Formula & Space group & Case & Functional & Remark & Result \\
\hline
cubic Mn$_{3}$Pb & No. 221 & - & PET-OMat-S (machine-learned potential) & not the ground state & lowest Γ-point phonon frequency excluding acoustic modes (imaginary reported as negative) 115.2 cm^-1 \\
rhombohedral LiLaTe$_{2}$ & No. 166 & - & PBEsol & - & lowest Γ-point phonon frequency excluding acoustic modes (imaginary reported as negative) 90.52 cm^-1 \\
trigonal BiNi$_{8}$CuSn$_{2}$ & No. 156 & - & PET-OMat-S (machine-learned potential) & - & lowest Γ-point phonon frequency excluding acoustic modes (imaginary reported as negative) 39.39 cm^-1 \\
tetragonal Ta$_{4}$RhSn & No. 97 & - & MACE-MPA-0 (machine-learned potential) & - & lowest Γ-point phonon frequency excluding acoustic modes (imaginary reported as negative) 36.76 cm^-1 \\
rhombohedral BiInNa₂I₆ & R3 & - & PET-OMat-S (machine-learned potential) & - & lowest Γ-point phonon frequency excluding acoustic modes (imaginary reported as negative) 29.12 cm^-1 \\
Co3Cu2AgSb6 & R-3 & - & PET-OMat-S (machine-learned potential) & - & lowest Γ-point phonon frequency excluding acoustic modes (imaginary reported as negative) 79.07 cm^-1 \\
rhombohedral Li$_{6}$TeO$_{6}$ & No. 148 & - & r²SCAN & - & lowest Γ-point phonon frequency excluding acoustic modes (imaginary reported as negative) 121.5 cm^-1; one-third of the trace of the high-frequency dielectric tensor 2.900; direction-averaged n(0) 1.703; n$_{e}$ − n$_{o}$ -0.001 \\
γ-ZrH & P42/mmc & +1.6% biaxial strain in the (001) plane, other dimensions held & PBEsol & - & lowest Γ-point phonon frequency excluding acoustic modes (imaginary reported as negative) 141.2 cm^-1 \\